DFT results

reaction RuF₂(NH₂)(g) + e⁻ → RuF₂⁻(g) + NH₂⁺(g) + e⁻; PBE0-D3(BJ)//ωB97X-D3(BJ) (remark: not checked against measurements; a ground state's spin is unsure); minimum energy thermochemically required for the reaction at 0 K: 11.34 eV
electron-impact cracking of W(C₆H₆)₂ gas to W(C₆H₆)⁺ + C₆H₆ + 2e⁻; r2SCAN-D4//ωB97X-D3(BJ) (remark: not checked against measurements); minimum energy thermochemically required for the reaction at 0 K: 10.08 eV
dissociative electron attachment to gas-phase NbO(OH) producing NbO⁻ and OH; CCSD(T)//ωB97X-D3(BJ) (remark: not checked against measurements; some of this molecule's thresholds have a large triples correction); minimum energy thermochemically required for the reaction at 0 K: 3.41 eV
electron-impact ion-pair formation from gas-phase PH₂(SH) yielding PH₂⁺ and SH⁻; PBE0-D3(BJ)//ωB97X-D3(BJ) (remark: not checked against measurements); minimum energy thermochemically required for the reaction at 0 K: 10.60 eV
electron-induced dipolar dissociation of gaseous AlO(OH) into O⁻ and Al(OH)⁺; CCSD(T)//ωB97X-D3(BJ) (remark: not checked against measurements); minimum energy thermochemically required for the reaction at 0 K: 11.93 eV
dissociative electron capture by gaseous Si₂H₅Cl to give Si₂H₅ + Cl⁻, parent molecule: chlorodisilane; r2SCAN-D4//ωB97X-D3(BJ) (remark: not checked against measurements); minimum energy thermochemically required for the reaction at 0 K: 0.83 eV
gas-phase dissociative electron attachment e⁻ + SiF2(NHtBu) → SiF(NHtBu)⁻ + F; PBE0-D3(BJ)//ωB97X-D3(BJ) (remark: not checked against measurements); minimum energy thermochemically required for the reaction at 0 K: 4.68 eV
gas-phase dissociative ionization e⁻ + GaMe(NH3) → Ga(NH3) + CH3⁺ + 2 e⁻; B2GP-PLYP-D3(BJ)//ωB97X-D3(BJ) (remark: not checked against measurements); minimum energy thermochemically required for the reaction at 0 K: 12.36 eV
the gas-phase dissociative electron attachment e⁻ + TeH(iPr) → Te(iPr) + H⁻; CCSD(T)//ωB97X-D3(BJ) (remark: not checked against measurements; a structure keeps a stray imaginary mode); minimum energy thermochemically required for the reaction at 0 K: 1.99 eV
gas-phase dissociative electron attachment e⁻ + SiMe2(NCO) → SiMe(NCO)⁻ + CH3; CCSD(T)//ωB97X-D3(BJ) (remark: not checked against measurements); minimum energy thermochemically required for the reaction at 0 K: 1.48 eV
dissociative electron attachment to gas-phase Fe(CO)₄(NH₃) producing Fe(CO)₄⁻ and NH₃; PBE0-D3(BJ)//ωB97X-D3(BJ) (remark: not checked against measurements; the double hybrid and the other functionals disagree); minimum energy thermochemically required for the reaction at 0 K: -1.27 eV
electron attachment to an isolated Ta(OH)₄ molecule with dissociation into neutral Ta(OH)₃ and the OH⁻ anion; PBE0-D3(BJ)//ωB97X-D3(BJ) (remark: not checked against measurements); minimum energy thermochemically required for the reaction at 0 K: 2.88 eV
gas-phase dissociative ionization e⁻ + CMe → C⁺ + CH3 + 2 e⁻; CCSD(T)//ωB97X-D3(BJ) (remark: not checked against measurements); minimum energy thermochemically required for the reaction at 0 K: 14.82 eV
gas-phase ion-pair formation e⁻ + nBu → nPr⁺ (rearranged) + CH2⁻ + e⁻, parent molecule: butyl radical; r2SCAN-D4//ωB97X-D3(BJ) (remark: not checked against measurements); minimum energy thermochemically required for the reaction at 0 K: 10.66 eV
Cl-loss channel forming SnH₂⁻ in DEA to gaseous SnH₂Cl; ωB97M-V//ωB97X-D3(BJ) (remark: not checked against measurements); minimum energy thermochemically required for the reaction at 0 K: 1.72 eV
the gas-phase dissociative electron attachment e⁻ + PFCl → PCl⁻ + F; B2GP-PLYP-D3(BJ)//ωB97X-D3(BJ) (remark: not checked against measurements); minimum energy thermochemically required for the reaction at 0 K: 3.70 eV
gas-phase reaction e + C₂H₅Cl → CH₂ClCH₂⁺ + H + 2e with rearrangement of the fragment ion, parent molecule: chloroethane; B2GP-PLYP-D3(BJ)//ωB97X-D3(BJ) (remark: this method's mean absolute error is over its lab check's limit); minimum energy thermochemically required for the reaction at 0 K: 11.84 eV
the gas-phase dissociative electron attachment e⁻ + SeMe(NCO) → Se(NCO) + CH3⁻; r2SCAN-D4//ωB97X-D3(BJ) (remark: not checked against measurements); minimum energy thermochemically required for the reaction at 0 K: 2.53 eV
the gas-phase dissociative electron attachment e⁻ + IrClBr2 → IrBr2 + Cl⁻; B2GP-PLYP-D3(BJ)//ωB97X-D3(BJ) (remark: not checked against measurements); minimum energy thermochemically required for the reaction at 0 K: -0.89 eV
gas-phase dissociative ionization e⁻ + C5Me5 → C9H12⁺ (SMILES CC1=C(C)C(C)=C(C)[C]1) + CH3 + 2 e⁻, parent molecule: pentamethylcyclopentadienyl radical; CCSD(T)//ωB97X-D3(BJ) (remark: not checked against measurements; a ground state's spin is unsure); minimum energy thermochemically required for the reaction at 0 K: 11.78 eV
the gas-phase dissociative ionization e⁻ + ReCl2 → ReCl + Cl⁺ + 2 e⁻; B2GP-PLYP-D3(BJ)//ωB97X-D3(BJ) (remark: not checked against measurements; a ground state's spin is unsure); minimum energy thermochemically required for the reaction at 0 K: 17.28 eV
the gas-phase dissociative electron attachment e⁻ + ZnCl(OiPr) → ZnCl + OiPr⁻; ωB97M-V//ωB97X-D3(BJ) (remark: not checked against measurements); minimum energy thermochemically required for the reaction at 0 K: 1.85 eV
the gas-phase dissociative ionization e⁻ + SiF3(OSiMe3) → SiF3 + OSiMe3⁺ (rearranged) + 2 e⁻; ωB97M-V//ωB97X-D3(BJ) (remark: not checked against measurements); minimum energy thermochemically required for the reaction at 0 K: 12.25 eV
the gas-phase dissociative electron attachment e⁻ + ZnCpMe → ZnCp + CH3⁻; B2GP-PLYP-D3(BJ)//ωB97X-D3(BJ) (remark: not checked against measurements); minimum energy thermochemically required for the reaction at 0 K: 3.02 eV
electron-induced dipolar dissociation of gaseous ZrF₃(OH) into F⁻ and ZrF₂(OH)⁺; B2GP-PLYP-D3(BJ)//ωB97X-D3(BJ) (remark: not checked against measurements); minimum energy thermochemically required for the reaction at 0 K: 10.70 eV
gas-phase dissociative electron attachment e⁻ + Li(MeCp) → Li⁻ + MeCp; ωB97M-V//ωB97X-D3(BJ) (remark: not checked against measurements); minimum energy thermochemically required for the reaction at 0 K: 3.07 eV
electron attachment to an isolated AlCl(NH₂)₂ molecule with dissociation into neutral AlCl(NH₂) and the NH₂⁻ anion; CCSD(T)//ωB97X-D3(BJ) (remark: not checked against measurements); minimum energy thermochemically required for the reaction at 0 K: 3.88 eV
gas-phase dissociative electron attachment e⁻ + TaF4(OSiMe3) → TaF3(OSiMe3) + F⁻; PBE0-D3(BJ)//ωB97X-D3(BJ) (remark: not checked against measurements); minimum energy thermochemically required for the reaction at 0 K: 2.78 eV
gas-phase dissociative electron attachment e⁻ + SiMe3(OMe) → SiMe2(OMe) + CH3⁻; ωB97M-V//ωB97X-D3(BJ) (remark: not checked against measurements); minimum energy thermochemically required for the reaction at 0 K: 4.01 eV
the gas-phase dissociative electron attachment e⁻ + TiCl2(OH)2 → TiCl(OH)2⁻ + Cl; CCSD(T)//ωB97X-D3(BJ) (remark: not checked against measurements; some of this molecule's thresholds have a large triples correction; a ground state's spin is unsure); minimum energy thermochemically required for the reaction at 0 K: 3.54 eV
dissociative (e,2e) reaction of gas-phase FeO yielding Fe⁺ and atomic O; CCSD(T)//ωB97X-D3(BJ) (remark: not checked against measurements; a large triples correction; a ground state's spin is unsure); minimum energy thermochemically required for the reaction at 0 K: 11.94 eV
gas-phase dissociative electron attachment e⁻ + YH(OMe)2 → YH(OMe)⁻ + OCH3; r2SCAN-D4//ωB97X-D3(BJ) (remark: not checked against measurements); minimum energy thermochemically required for the reaction at 0 K: 3.95 eV